DFT results

1. amorphous Al2O3 with 7.2 OH per nm², reaction C3H9OSi* + H2 → C3H10OSi + H* at a full inhibitor layer of chlorotrimethylsilane (bound by SiMe3Cl + H* → SiC3H9* + HCl; 2.7 per nm²), 1.11 nm² cell, gas at 10 Pa: transition-state theory on rev-vdW-DF2//r²SCAN+rVV10 (remark: r2SCAN+rVV10 missed its lab check on layers' densities and losses; one patch of a glass that a learned potential made; the slab has a lower form) Arrhenius Ea of the reaction from the adsorbed state at 250 °C 1.74 eV, decadic logarithm of the rate coefficient in s⁻¹ for reaction out of the adsorbed state at 250 °C -5.4, log10 of the reactive uptake coefficient at 250 °C -19.4
2. amorphous Si3N4 surface with 4.3 NH2 nm⁻² and 4.3 NH nm⁻², reaction N-H* + MoCl5 → N-MoCl4* + HCl at a full inhibitor layer of butylamine (bound by BuNH2 → C4H11N*; 1.7 per nm²), less one molecule per cell,, 1.16 nm² supercell, gas pressure 10 Pa: transition-state theory on rev-vdW-DF2//r²SCAN+rVV10 (remark: not checked against measurements; an unconfirmed saddle; its edge-sharing tetrahedra may be unusually reactive; one patch of a glass that a learned potential made; the slab has a lower form; with estimated vibrations) Arrhenius Ea of the reaction from the adsorbed state at 400 °C 0.40 eV, decadic logarithm of the rate coefficient in s⁻¹ for reaction out of the adsorbed state at 400 °C 10.2, decadic logarithm of the reverse reaction rate constant, k in s⁻¹, at 400 °C 10.3, log10 of the reactive uptake coefficient at 400 °C 0.0
3. Ru(0001) (clean surface), reaction Hf(NMe2)4 → C8H23HfN4* + H* (by C-H scission; Hf(NMe2)4 = tetrakis(dimethylamido)hafnium) at a full inhibitor layer of ethanethiol (bound by EtSH → C2H5S* + ½ H2; 6.3 per nm²), less one molecule per cell,, 1.57 nm² supercell, gas pressure 10 Pa: transition-state theory on rev-vdW-DF2//r²SCAN+rVV10 (remark: not checked against measurements; with estimated vibrations) Arrhenius Ea of the reaction from the adsorbed state at 250 °C 1.68 eV, decadic logarithm of the rate coefficient in s⁻¹ for reaction out of the adsorbed state at 250 °C -7.6, log10 of the reactive uptake coefficient at 250 °C -22.5
4. amorphous HfO2 surface bearing 6.7 OH groups per nm², reaction benzaldehyde → benzaldehyde* (bound by its C and its O), 1.19 nm² supercell, gas pressure 10 Pa: transition-state theory on optB88-vdW//r²SCAN+rVV10 (remark: r2SCAN+rVV10 missed its lab check on sticking probabilities; one patch of a glass that a learned potential made) Arrhenius Ea of the reaction from the adsorbed state at 250 °C 0.59 eV, decadic logarithm of the rate coefficient in s⁻¹ for reaction out of the adsorbed state at 250 °C 6.6, log10 of the gross forward rate per site in s⁻¹ at 250 °C, not corrected for the reverse reaction 4.3
5. amorphous SiO2 with 4.1 OH per nm², reaction O-H* + Ru(EtCp)2 → O-Ru(EtCp)* + EtCpH (Ru(EtCp)2 = bis(ethylcyclopentadienyl)ruthenium) at a full inhibitor layer of dichlorodimethylsilane (bound by SiMe2Cl2 + H* → SiC2H6Cl* + HCl; 2.8 per nm²), less one molecule per cell,, 1.45 nm² cell, gas at 10 Pa: transition-state theory on rev-vdW-DF2//r²SCAN+rVV10 (remark: not checked against measurements; one patch of a glass that a learned potential made; the slab has a lower form; with estimated vibrations) Arrhenius Ea of the reaction from the adsorbed state at 250 °C 2.46 eV, decadic logarithm of the rate coefficient in s⁻¹ for reaction out of the adsorbed state at 250 °C -12.6, decadic logarithm of the reverse reaction rate constant, k in s⁻¹, at 250 °C 7.4, Arrhenius activation energy for product desorption into the gas phase at 250 °C 0.62 eV, log10(k_des/s⁻¹) of the gaseous product at 250 °C 11.7, log10 of the reactive uptake coefficient at 250 °C -24.7
6. Cu(111) (clean surface), reaction Hf(NMe2)4 → C8H23HfN4* + H* (by C-H scission; Hf(NMe2)4 = tetrakis(dimethylamido)hafnium) at a full inhibitor layer of 1-hexyne (bound by BuCCH → C6H9* + ½ H2; 6.1 per nm²), less one molecule per cell,, 1.48 nm² supercell, gas pressure 10 Pa: transition-state theory on r²SCAN+rVV10 (remark: not checked against measurements; a surface atom is drawn up, over an unknown barrier; from a constrained structure, not a true saddle; with estimated vibrations) Arrhenius Ea of the reaction from the adsorbed state at 250 °C 3.79 eV, log10(ν / s⁻¹) of the reaction out of the adsorbed state at 250 °C 9.9, decadic logarithm of the rate coefficient in s⁻¹ for reaction out of the adsorbed state at 250 °C -26.6, log10 of the reactive uptake coefficient at 250 °C -39.0
7. clean TiN(100) surface, reaction [C4H10O3Si]H* + MoO2Cl2 → [C4H10O3Si]MoOCl2(OH)* at a full inhibitor layer of butyltrihydroxysilane (bound by Si(nBu)(OH)3 → SiC4H11O3* + ½ H2; 5.6 per nm²), 1.78 nm² supercell, gas pressure 10 Pa: transition-state theory on optB88-vdW//r²SCAN+rVV10 (remark: not checked against measurements; a higher saddle may lie on the way; with estimated vibrations) Arrhenius Ea of the reaction from the adsorbed state at 400 °C 2.49 eV, decadic logarithm of the rate coefficient in s⁻¹ for reaction out of the adsorbed state at 400 °C -8.1, decadic logarithm of the reverse reaction rate constant, k in s⁻¹, at 400 °C 12.5, log10 of the gross forward rate per site in s⁻¹ at 400 °C, not corrected for the reverse reaction -18.0
8. W(110) (clean surface), reaction HfCp(NMe2)3 → C11H22HfN3* + H* (by C-H scission; HfCp(NMe2)3 = (cyclopentadienyl)tris(dimethylamido)hafnium) at a full inhibitor layer of isopropanol (bound by iPrOH → C3H7O* + ½ H2; 4.0 per nm²), 1.48 nm² supercell, gas pressure 10 Pa: transition-state theory on r²SCAN+rVV10 (remark: not checked against measurements; the top may be a constrained point on the way into the layer; with estimated vibrations) Arrhenius Ea of the reaction from the adsorbed state at 250 °C 1.57 eV, log10(ν / s⁻¹) of the reaction out of the adsorbed state at 250 °C 8.2, decadic logarithm of the rate coefficient in s⁻¹ for reaction out of the adsorbed state at 250 °C -6.9, decadic logarithm of the reverse reaction rate constant, k in s⁻¹, at 250 °C 7.8, log10 of the reactive uptake coefficient at 250 °C -19.5